| Compound | Symmetry | Case | Functional | Remark | Result |
|---|---|---|---|---|---|
| Ga2SeS | P3m1 | +1.5% uniaxial strain along [1-100] | r2SCANh | - | computed smallest direct gap 2.191 eV |
| YAgZnAl2 | I4mm | - | MACE-MPA-0 (machine-learned potential) | - | volume 19.5 Å³ per atom |
| PbCd4Se5 | Imm2 | - | LDA | - | computed band gap 1.16 eV |
| ScAuAg | I4mm | +2% [110] uniaxial strain, lateral dimensions fixed | r2SCAN | without LO-TO splitting | top optical phonon 212 cm⁻¹ |
| Sn6SiC | P3m1 | (0001) plane strained biaxially by +1.5%, remaining dimensions unchanged | PET-OMat-S (machine-learned potential) | without LO-TO splitting | top optical phonon 490 cm⁻¹ |
| Ni3CuAl2 | P3m1 | - | EAM (force field) | doubtful: it relaxed to a cell whose proportions differ from the given one's by over 8%; without LO-TO splitting | top optical phonon 302 cm⁻¹ |
| CuPd2Al4 | Cmmm | - | r2SCAN | - | energy of formation -0.59 eV per atom |
| NaBi2TaO6 | R3 | (10-10)-plane biaxial strain: -3% | PBEsol | - | static permittivity 27.1 |
| TlScS2 | P63/mmc | - | PBEsol | - | energy of formation -1.42 eV per atom |
| Pt2RhCu3 | P4/mmm | - | PBEsol | without LO-TO splitting | top optical phonon 253 cm⁻¹ |
| Cd4HgSeTe4 | Imm2 | - | HSE06 | - | lattice constant a 4.589 Å; lattice constant b 22.95 Å; lattice constant c 6.465 Å; density 6.045 g/cm³; mean distance to the nearest neighbour 2.771 Å; mean distance from Cd to its 4 nearest neighbours 2.814 Å |
| Y3Cd2Ag | P4/mmm | - | PBEsol | - | resistivity at 300 K 50.1 μΩ cm |
| K4ZnBiSb | R3m | - | SCAN+rVV10 | - | energy of mixing from K4ZnSb2 and K4ZnBi2 in the R-3m structure 0.796 meV/atom |
| FeAuF6 | R-3 | keeping the RuAuF6 lattice | HSE06 | doubtful | lowest optical phonon at the zone centre (negative if imaginary) 83.40 cm⁻¹ |
| Ba2SrIn2 | P-3m1 | - | AM05 | - | computed band gap 0.00 eV |
| GaB3N4 | P-43m | - | r2SCAN | - | volume 7.2 Å³ per atom |
| HfNi2Cu | I4/mmm | - | LDA | - | density of states within about 0.2 eV of the Fermi level 0.371 states/eV per atom; mean Fermi velocity 4.875 10⁵ m/s |
| ZrPd2Au | I4/mmm | at 5 GPa | PBEsol+DMFT | - | largest lasting moment of a d shell in the paramagnet 0.007 μB; largest instantaneous moment of a d shell 0.729 μB; mass enhancement of the quasiparticles 1.006 |
| W8Hg | I4/mmm | +2.4% axial strain in the [001] direction | HSE06 | - | computed band gap 0.00 eV |
| ScPt2Pd | P4/mmm | - | PET-OMat-S (machine-learned potential) | - | volume 16.1 Å³ per atom |
| BaTcN3 | Cmcm | - | r2SCAN+rVV10 | doubtful: the average over energy may be far from the value at the Fermi level itself, and can even change the other way | density of states within about 0.2 eV of the Fermi level 0.337 states/eV per atom |
| Ag2PtF6 | R-3 | - | HSE06 | doubtful: it relaxed to a cell whose proportions differ from the given one's by over 8%; without LO-TO splitting | top optical phonon 600 cm⁻¹ |
| CoAsO4 | C2/m | (100)-plane biaxial strain: -2.4% | rVV10 | without LO-TO splitting | top optical phonon 660 cm⁻¹ |
| YZrTi2P2 | I4mm | on the lattice of ScZrTi2P2 | HSE12s | - | density of states within about 0.2 eV of the Fermi level 0.544 states/eV per atom |
| In3Ga3S3Te2Se | P31m | - | HSE06+D3(BJ) | - | volume 26.1 Å³ per atom |
| TaMoAu2 | Cmmm | - | AM05 | - | density of states within about 0.2 eV of the Fermi level 0.913 states/eV per atom; mean Fermi velocity 4.096 10⁵ m/s |
| SrCdC2N4 | R-3m | 1/1 superlattice | PBEsol | - | density 3.895 g/cm³; mean distance to the nearest neighbour 1.548 Å; lattice constant a 3.733 Å; lattice constant c 29.68 Å; mean distance from Cd to its 6 nearest neighbours 2.425 Å; mean distance from Sr to its 6 nearest neighbours 2.549 Å |
| lead diselenide | I4/mcm | +1.5% axial strain in the [100] direction | optB88-vdW | - | lowest optical phonon at the zone centre (negative if imaginary) -27.24 cm⁻¹ |
| AlP | P42/mnm | - | GFN1-xTB (tight binding) | - | lowest optical phonon at the zone centre (negative if imaginary) 46.88 cm⁻¹ |
| RbMgH2F | P4/mmm | +2.25% uniaxial strain along [110] | PBEsol | - | lowest optical phonon at the zone centre (negative if imaginary) 143.4 cm⁻¹; mean electronic relative permittivity 3.116; long-wavelength refractive index (mean over directions) 1.765 |
| NiSnGe | F-43m | - | PBEsol | - | resistivity at 300 K 11.7 μΩ cm |
| SnC6Si | P3m1 | - | HSE06 | - | energy of formation 1.08 eV per atom |